DFT results

## unsupported 8-cation-layer (101) slab cleaved from ferroelectric o-Hf0.5Zr0.5O2 (Pca21), polar c axis, layer-by-layer Hf/Zr ordering, NH2⁻ and H⁺ adsorbed on the positive and negative faces respectively, each at 1 per 37 Å²
r2SCAN+rVV10 results
remark: not checked against measurements; the bare film is only metastable
reaction energy relative to the bare film per pair of charges added to the surfaces, with uptake of NH3 (negative if favorable): -2.740 eV

## unsupported 8-cation-layer (101) slab cleaved from ferroelectric o-HfO2 (Pca21), polar axis along c, 1 HF adsorbed on each surface per 36 Å² cell
HSE06 on r2SCAN+rVV10 geometries results
remark: not checked against measurements; includes the effect of the field from its faces' net charge; the bare film is only metastable; it may have no barrier to the lower form; only metastable
binding energy per adsorbed HF relative to the pristine film (negative for favorable binding): -2.901 eV